According to r2SCAN+rVV10, orthorhombic HgAuSrNaAs2 (Pmma) has an elastic shear modulus of 25 GPa and a modulus of elasticity of 64 GPa.
At the r2SCAN+U+rVV10 level, rhombohedral Tc3ScCu3SmO12 (R-3) shows a ΔE_f of -2.03 eV atom⁻¹.
According to HSE, tetragonal BaC2 (P4_2/mnm) has a calculated minimum direct band gap of 3.44 eV.
At the r2SCAN+U level, NiFe2O4 (Pma2) shows an elastic shear modulus of 74 GPa and a modulus of elasticity of 196 GPa. As measured, NiFe2O4 (Fd-3m) has a Young's modulus of 180 GPa. As measured, NiFe2O4 (trevorite, Fd-3m) has a shear modulus of 71.3 GPa (ultrasonic).
According to r²SCAN, hexagonal AuCuGe (P6_3/mmc) has a ΔE_f of 0.18 eV atom⁻¹.
According to r2SCAN+rVV10, CSb3 (C2/m) has a volume of 28.9 Å3/atom.
At the r²SCAN level, orthorhombic Al8Fe2Mn2Y (Fmmm) shows a ΔE_f of -0.37 eV atom⁻¹.
At the r2SCAN+rVV10 level, Ba4CuN3 (P2/m) shows a crystallographic density D_x of 5.12 g/cc, a decomposition energy ΔE_d (compound minus competing phases) of 48 meV per atom, an E_coh of 4.00 eV atom⁻¹ and a total density of states (TDOS) at E_F of 0.20 per eV per atom.
At the r2SCAN+rVV10 level, monoclinic VNbAl2Te6 (C2/c) shows a crystallographic density D_x of 5.87 g/cc, a decomposition energy ΔE_d (compound minus competing phases) of 104 meV per atom, an E_coh of 3.88 eV atom⁻¹ and a total density of states (TDOS) at E_F of 0.08 per eV per atom.
According to r²SCAN, trigonal Zn2Mg3CaP4 (P-3m1) has a crystallographic density D_x of 3.20 g/cc, a decomposition energy ΔE_d (compound minus competing phases) of 4 meV per atom and an E_coh of 3.21 eV atom⁻¹.
At the r²SCAN level, Zr5B3 (I4/mcm) shows a crystallographic density D_x of 6.41 g/cc, a decomposition energy ΔE_d (compound minus competing phases) of 233 meV per atom, an E_coh of 6.24 eV atom⁻¹ and a total density of states (TDOS) at E_F of 0.78 per eV per atom.
According to r2SCAN+rVV10, LaSnTaO6 (P21/m) has a calculated band gap E_g of 4.13 eV.
According to r2SCAN+U, orthorhombic VO2 (Pca2_1) has an elastic shear modulus of 104 GPa and a modulus of elasticity of 271 GPa.
According to GGA-PBEsol, MoCrInC (P-6m2) has a volume of 13.4 Å3/atom.
According to r²SCAN, trigonal OsTlO3 (P-31c) has a ΔE_f of -1.04 eV atom⁻¹.
According to r²SCAN, cubic PdMn2Si (Fm-3m) has a magnetic moment of 0.00 μB/atom.